Calculated properties

With r2SCAN+SOC, we obtain for substitutional Pb on the Mo site in A15 Mo₃Al (site fraction 1/24) a mean density of states in a window of roughly ±0.4 eV centred on E_F of 0.512 states/eV per atom. With optPBE-vdW, we obtain for V substituting for Ti (site 1 of 3) in Ti5Pt5Ge2Si3 (Imm2) (1 in 10) a net magnetic moment of the simulation cell (spin only) of 0.991 μB and a largest atomic spin magnetic moment of 0.960 μB. With hybrid DFT (HSE06), we obtain for the (100) face of Na₂PtSe₂ (Cmc2₁, No. 36) (7.4 Å slab) a calculated band-gap energy of 1.53 eV. Calculations on the (110) face of WRu₃CoSi₅ (P4mm, No. 99) (4.1 Å slab) with hybrid DFT (HSE06) yield a mean density of states in a window of roughly ±0.2 eV centred on E_F of 0.419 states/eV per atom.